{"formula": "BaEr2Se4", "sg": "Pnma", "xc": "r2SCAN+rVV10", "constant-volume specific heat (Cv, 298 K) [J g⁻¹ K⁻¹]": 0.215}